DFT results

When an O vacancy with added F (charge +1; 0.9 Å into the amorphous Al2O3 from the interface; nearest its centre are F at 0.0 Å, Al at 1.8 Å and Ga at 1.9 Å) in a stack of amorphous Al2O3 on amorphous InGaZnO4 is calculated with PBEsol on HSE06 geometries (remark: atoms' shifts narrowly missed their lab check; one small model of the interface; includes a wider rearrangement of the stack; atoms move off their sites), the defect-induced initial-state O 1s core-level shift for one atom 3.0 Å from the defect center is 0.30 eV, the defect-induced initial-state O 1s core-level shift for one atom 3.1 Å from the defect center is 0.63 eV, the defect-induced initial-state O 1s core-level shift for one atom 3.2 Å from the defect center is 0.31 eV, the defect-induced initial-state Al 2p core-level shift for one atom 3.3 Å from the defect center is 1.05 eV, the defect-induced initial-state O 1s core-level shift for one atom 3.4 Å from the defect center is 0.57 eV and the defect-induced initial-state Zn 2p core-level shift for one atom 3.5 Å from the defect center is -0.06 eV.
We ran rev-vdW-DF2 on the reaction N(CH3)2* → CH3NCH2* + H* on Al-terminated D023-ZrAl3(110) (remark: this method missed its lab check) and found that its reaction barrier measured from the adsorbed reactant is 1.55 eV.
When a freestanding 1.91 nm (110) film of AlSc (Pm3̄m) (8-atomic-layer-thick film) is calculated with RPBE on rescaled r2SCAN geometries (remark: not checked against measurements), the formation energy per atom relative to the parent bulk crystal at 0 K is 0.148 eV/atom and the (E − E_bulk)/A at 0 K (A the nominal surface area) is 1.15 J/m2.
When initially clean HfN(100) after adsorption of 2.5 F atoms per nm² (0.81 nm² slab cell) is calculated with r2SCAN+rVV10, the average Bader charge, before surface modification, on surface Hf atoms that receive 1 added F is 2.04 e, the mean net atomic charge (Bader) after modification, surface Hf with 1 added F neighbors is 2.38 e, the mean Hf–N back-bond length before modification, for back bonds that stay intact, surface Hf bonded to 1 of the added F is 2.238 Å and the mean bond distance from surface Hf carrying 1 added F to its back-bonded N neighbors, intact bonds, after modification is 2.293 Å.
When niobium(III) nitride (Fm3̄m) (tensile axis [111], superimposed isotropic tension held at 2 GPa, remaining stresses relaxed, with the hydrostatically expanded crystal as the stress and strain reference) is calculated with r2SCAN meta-GGA (remark: in r2SCAN the structure is unstable, or nearly so, even before it's strained), the transverse strain along [11̄0] at 60% tensile strain is -9.1 %.
We ran PBEsol on r2SCAN geometries on an interstitial Mn in organosilicate glass (SiCOH) with CH₂ making up a quarter of the inter-silicon bridges (total cell charge 0, mean over cells of the lowest-energy site) (remark: not checked against measurements; the glass is a bond-switching model) and found that its E_sol vs. bulk Mn is 3.16 eV and its formation energy with μ_Mn set to the energy of an isolated Mn atom is -1.40 eV.
We ran r2SCAN+rVV10 on the reaction SnH2* → Sn* + H2(g) (elimination from an adsorbed fragment; the group's H leaves with one of its own H atoms) bridging neighbouring atoms of two dimers in one row (Ge and Ge) on clean Ge(001)-(2×1) apart from the reaction site (in-plane supercell area 2.56 nm²) (remark: the surface rearranged as it relaxed) and found that its zero-point energy difference between transition state and initial state is -0.06 eV.
When a surface O atom (bonded to H and 2 Al, and to Zr of the adsorbate; donating an H bond to O; 1.2 Å below the adsorbate-free surface's top heavy atom) beside intact adsorbed Zr(NEtMe)4 on amorphous Al₂O₃ surface with OH at an areal density of 7.2 nm⁻² (areal coverage of 0.45 per square nanometer) is calculated with HSE06 ΔSCF on r2SCAN+rVV10 geometries (remark: its lab check passed, but had no case like this; one small patch, and a learned potential made the glass; the surface is metastable, as it has a lower form; at best metastable, as a reacted form is lower; a bond of the surface opens), the binding energy E_b of the oxygen 1s level with respect to the vacuum level of the surface without adsorbates (calibrated to one measured line) is 537.23 eV and the ΔBE(O 1s) vs. the substrate peak is 1.24 eV.
We ran r2SCAN + T-matrix and Boltzmann transport on hydrogen on the phosphorus site (HP) in zinc-blende boron monophosphide (q = +2, H relaxed off-site, no electron–phonon scattering, defect density 1e20 cm⁻³, T = 300 K, relaxation time approximation) (remark: this method missed its lab check on dopants that give free carriers) and found that its frequency at which the cumulative κ_L reaches 50% of its total is 3.0 THz and its phonon MFP at 50% thermal conductivity accumulation is 620 nm.
When an As3≡Ga• dangling bond near the Al₂O₃/In₀.₅Ga₀.₅As(110) interface (1.2 Å into the In0.5Ga0.5As from interface 1, the upper (110) face of In0.5Ga0.5As against Al2O3, total charge 0, reaction: Ga-H + H2O → Ga-OH + H2) is calculated with r2SCAN + harmonic transition-state theory (remark: one path at one site in one model; the products have a lower arrangement; only H's modes are counted; no tunnelling; not checked against measurements), the hydrogen/deuterium rate ratio of the back reaction at 125 °C is 1.6 and the hydrogen/deuterium rate ratio of the back reaction at 400 °C is 1.7.
We ran HSE06 on r2SCAN geometries on an O atom (neighbours Ga at 1.90 Å (which has 3 O), Ga at 1.95 Å (4 O), Zn at 1.99 Å (4 O), Zn at 2.15 Å (4 O); 1.58 Å from the defect) at an O vacancy (charge +1; the missing O was bonded to 2 Ga and 1 Zn; nearest metals Ga at 1.6 Å, Ga at 2.0 Å, Zn at 2.4 Å, Zn at 3.1 Å and Zn at 3.2 Å) in amorphous GaZnO_x (Ga/Zn = 1/1) (remark: not checked against measurements; a learned potential made the glass; this form is never the stable one in HSE06) and found that its ¹⁷O isotropic hfcc is -47.9 MHz, its smallest-magnitude principal value of the ¹⁷O hyperfine tensor is -37.7 MHz, its ¹⁷O hyperfine tensor eigenvalue of second-largest magnitude is -38.2 MHz and its ¹⁷O HFC tensor principal value of greatest magnitude is -67.6 MHz.
We ran r2SCAN ΔSCF on r2SCAN+rVV10 geometries on a C atom (in C2H5Zn; bonded to 3 H and C) of the adsorbed product of the step ZnEt2 → ZnEt* + Et* on clean Ni(111) (areal coverage of 1.20 per square nanometer) (remark: not checked against measurements; the product may have lower forms; the hole is probably overscreened in this small cell; a charge-transfer final state, so the main line may lie higher) and found that its ΔBE (C 1s, adsorbate-free surface WF added) vs. C bonded to 3 H and C in DEZn gas is -1.15 eV and its final-state (screening) part of the C 1s shift (relative to C bonded to 3 H and C in gaseous ZnEt2, after adding the adsorbate-free surface's work function) is -1.77 eV.
When ferroelectric orthorhombic (Pca2_1) Hf₀.₅Zr₀.₅O₂(111) sandwiched between short-circuited Ir(111) electrodes (6 cation planes thick, ordered alloy, fcc Ir strained to fit the film, abrupt single-domain model, polarization counted from cubic fluorite, with 1/2 H added for each outermost cation at its top interface, polarized away from the top interface, planes counted from the interface that the polarization points away from) is calculated with r2SCAN+rVV10 (remark: not checked against measurements), the avg. cation Bader charge, cation plane no. 1 is 2.62 e, the avg. cation Bader charge, cation plane no. 2 is 2.67 e, the avg. cation Bader charge, cation plane no. 3 is 2.67 e, the avg. cation Bader charge, cation plane no. 4 is 2.67 e, the avg. cation Bader charge, cation plane no. 5 is 2.67 e and the avg. cation Bader charge, cation plane no. 6 is 2.55 e.
We ran r2SCAN meta-GGA on a near-interface hydrogen interstitial in HfO₂/SiO₂/strained Si₀.₅Ge₀.₅(001) (lattice-matched in plane to Si) (d = 1.3 Å from interface 1 (upper Si₀.₅Ge₀.₅(001)/a-SiO₂ interface) into amorphous SiO₂, q = +1: 1 Si neighbours, q = -1: 1 Si neighbours) (remark: one site in one model; one charge is only metastable; its rebonding leaves an atom further out short of a bond; the same calculation in HSE06 missed its lab check) and found that its thermodynamic charge-state transition energy (0/-1) from the valence band top of Si₀.₅Ge₀.₅ is -0.31 eV.
When an ordered monolayer of the phosphonic acid C4H11O3P (R-PO(OH)2 → RPO3H* + ½ H2, R = butyl) on bare WC(0001), ending in W (3.9 × 10¹⁴ molecules/cm², 2 per cell) is calculated with rev-vdW-DF2 (remark: this kind of calculation missed its lab check), the monolayer thickness d between the uppermost atoms of the uncoated substrate and of the molecules, neglecting H is 7.0 Å.
When an Al atom (in CH4AlO; bonded to O and C, and to 2 O of the surface) of the adsorbed product of the step O-AlMe2* + H2O → O-AlMe(OH)* + CH4 (earlier: AlMe3 monomer binds at O-H and loses Me as CH4) on amorphous HfO₂ surface with OH at an areal density of 6.7 nm⁻² (areal coverage of 0.84 per square nanometer) is calculated with HSE06 ΔSCF on r2SCAN+rVV10 geometries (remark: not checked against measurements; one small patch, and a learned potential made the glass; the product may have lower forms), the Al 2p3/2 BE shift from Al bound to 3 C in gas-phase TMA is -1.03 eV.
We ran rev-vdW-DF2//r2SCAN+rVV10 on the reaction SiH2Cl* + H* → SiH2* + HCl(g) (elimination from an adsorbed fragment; the group's Cl leaves with the other site's H) at two bonded surface atoms (Si-SiH2Cl and C-H) on otherwise H-passivated 4H-SiC (112̄0) surface (A_cell = 1.07 nm²) (remark: not checked against measurements; the reference surface relaxed to a lower form) and found that its reaction energy to the separated products is 2.95 eV, its E_adsorbed products − E_reactants, before desorption is 2.75 eV and its energy cost of releasing the product molecule from the surface into the gas phase is 0.20 eV.
We ran r2SCAN meta-GGA on an O atom (bonded to 4 In; 3.73 Å from the defect) at an O vacancy (charge +2; the missing O was bonded to 2 In and 2 Zn; nearest metals Zn at 2.1 Å, In at 2.3 Å, Zn at 2.5 Å, In at 3.0 Å and In at 3.6 Å) in amorphous InZnO_x (In/Zn = 1/1) (remark: such values missed their lab check; a learned potential made the glass; includes a lasting rearrangement of the glass) and found that its ¹⁷O quadrupole coupling constant (C_Q) is -2.54 MHz and its electric-field-gradient (EFG) asymmetry η is 0.83.
When the magnesium–molybdenum complex (MgIn–MoIn) in bixbyite diindium trioxide (Ia3̄) (charge +1, spin 1/2, on the In site with 6 O at a mean 2.18 Å and the In site with 6 O at a mean 2.19 Å, about C1 symmetry, nucleus: In with 6 O at 2.10 to 2.39 Å, 3.39 Å from the atom with the most spin) is calculated with DD-PBE0 on HSE06 geometries, the quadrupolar coupling constant C_Q of ¹¹⁵In is -102 MHz and the net unpaired spin inside the atomic Voronoi polyhedron is 0.002 electrons.
When the reaction P-O + CH3OH → P-OCH3 + H-O of one molecule with one P-O bond in BPSG dielectric containing three boron and two phosphorus atoms per 14 silicon atoms (represented by Si₂₈B₆P₄O₇₅) (one scissile bond (1.58 Å, chosen for a low TS), attacked P center bound to 4 O, leaving-group O to 1 P and 1 Si at 137° to the scissile bond) is calculated with PBE0-D3(BJ) on r2SCAN+rVV10 geometries (remark: the glass is a bond-switching model; the highest of 2 saddles; the H passes by way of another atom; a higher saddle may lie on the way), the calculated E_g(Γ) at the transition state is 7.08 eV.
We ran r2SCAN meta-GGA on Zn₂SnO₄ (P₄₁₂₂) with 12.5% Sb substitution for Zn (3.1×10²¹ cm⁻³) (ordered neutral dopants, site CN = 4 (O neighbors), undoped-host lattice (r2SCAN), site sym. 2, w/o SOC) (remark: not checked against measurements; its carriers are neither clearly free nor bound) and found that its shift on doping of the fourth-lowest level into which the valence band edge splits is 0.027 eV and its spectral weight of the fourth-lowest level into which the valence band edge splits is 43 %.
We ran r2SCAN+rVV10 on CHF₃ on the bare tantalum (110) surface (associative (non-dissociative) adsorption at 0.81 nm⁻²) (remark: this method missed its lab check) and found that its adsorption energy, negative when adsorption is favourable is -0.22 eV.
When a vacancy on Se's site in zinc-blende ZnSe (F-43m) (charge +2, no free-carrier scattering, 1e20 defects/cm³, 300 K, relaxation-time approximation) is calculated with r2SCAN + T-matrix and Boltzmann transport (remark: this method missed its lab check on dopants that give free carriers; the defect's scattering is probably a little low; a lower structure may have been missed; this charge state may not be the stable one), the frequency at which the cumulative κ_L reaches 50% of its total is 1.1 THz and the phonon MFP at 50% thermal conductivity accumulation is 110 nm.
When a Zn atom (bonded to 4 O at 1.88 to 2.10 Å) (the lower in coupling of 2 such) in amorphous GaZnO_x (Ga/Zn = 1/5) (defect-free, melt-quenched sample 5) is calculated with r2SCAN meta-GGA (remark: such values missed their lab check; a learned potential made the glass), the ⁶⁷Zn NMR quadrupolar coupling parameter C_Q is -32.9 MHz and the electric-field-gradient (EFG) asymmetry η is 0.15.
We ran r2SCAN meta-GGA on interstitial H in non-crystalline In-Sn oxide of metal ratio In:Sn = 5:1 (q = -1, d(H–In) = 1.77 Å, 1.85 Å, d_min(H···O) = 2.48 Å) (remark: a learned potential made the glass; this method's wavenumbers just missed their lab check) and found that its highest harmonic wavenumber of H is 1830 cm^-1 and its net charge on H by Bader partitioning is -0.40 e.
We ran r2SCAN+rVV10//rev-vdW-DF2 on MoOCl₄ on Mo(110) with 10.7 preadsorbed CO per nm² (slab cell with a surface area of 1.12 nm²) (remark: the same calculation in rev-vdW-DF2 missed its lab check on clean surfaces; a pose with a barely broken bond is lower; an adsorbed state may be short-lived; it may split as it lands; it binds differently on the clean surface) and found that its ΔE_ads relative to the clean surface (positive = weaker adsorption) is 6.40 eV.
We ran B3LYP-D4/C-PCM on the second transition state in the aqueous cleavage of the Ge-N bond of Ge(OH)3-NHGeH3 (a cluster model of germanium oxynitride) by water (3 further explicit waters, in pure water, associative path; at this point: Ge-N breaks) and found that its Ge–N(leaving group) distance is 3.181 Å and its magnitude of the imaginary vibrational frequency is 82 cm^-1.
When Si₂Cl₆ on Cl-terminated Si(111), all top-layer Si dangling bonds capped by Cl (associative (non-dissociative) adsorption at 0.87 nm⁻²) is calculated with r2SCAN+rVV10 (remark: not checked against measurements), the adsorption energy, negative when adsorption is favourable is -0.36 eV.
We ran r2SCAN ΔSCF on a hydroxyl's O at interstitial H (charge +1) in amorphous GaZnO_x (Ga/Zn = 5/1) (remark: a learned potential made the glass; some sites include a lasting rearrangement of the glass) and found that its 1σ scatter in ΔE_B(O 1s) over 33 sites is 0.42 eV.
When polar orthorhombic (Pca21) ZrO₂ with Ca on 6.25% of the cation sites and Ta on 12.5% of the cation sites (zero stress, single Zr₂₆Ta₄Ca₂O₆₄ SQS, single domain, axis 1 ∥ long axis, axis 3 ∥ P (fluorite reference)) is calculated with r2SCAN+rVV10 (remark: not checked against measurements), the stiffness matrix element C44 is 80 GPa, the stiffness matrix element C55 is 78 GPa and the stiffness matrix element C66 is 115 GPa.
When the nitrogen interstitial (Nᵢ) in ordered In₀.₂₅Al₀.₇₅As (P4̄3m) (ordered phase of the alloy, optimal growth conditions for incorporation, N chemical potential -2.01 eV relative to its elemental reference) is calculated with r2SCAN with HSE06 band edges (remark: a lower state may be missing; the defect may not keep this charge in a larger cell; not checked against measurements), the E_f(q = +2, E_F = E_VBM) is 4.22 eV.
We ran r2SCAN meta-GGA on RuSi (Pm-3m) (under a constant hydrostatic pressure of 8 GPa, in shear on (110) along [001], other stresses relaxed, stress and strain counted from the hydrostatic state) and found that its Ru-Si bond length (most elongated bond of this type) under a shear strain of 0% is 2.500 Å, its Ru-Si bond length (most elongated bond of this type) under a shear strain of 1.4% is 2.517 Å, its Ru-Si bond length (most elongated bond of this type) under a shear strain of 3.5% is 2.543 Å, its Ru-Si bond length (most elongated bond of this type) under a shear strain of 7% is 2.592 Å and its Ru-Si bond length (most elongated bond of this type) under a shear strain of 10.5% is 2.648 Å.